First-principles data

Ti2FeIr(110) slab [Fm-3m, no. 225], d_slab = 6.4 Å by rMS-RPBEl (remark: doubtful) -> work function 4.30 eV
Pd2Se3, neutral Pd vacancy in a sheet, 20-atom cell by PBEsol -> work function 5.09 eV
Cu3Au-type MnNi3(311) slab, d_slab = 6.3 Å by r²SCAN -> work function 4.29 eV
Pd2Au3In2, (100) film, film thickness ~9 Å, plane indexed on the ordered lattice, Sn replacing the outermost Pd atoms by PBEsol -> work function 4.31 eV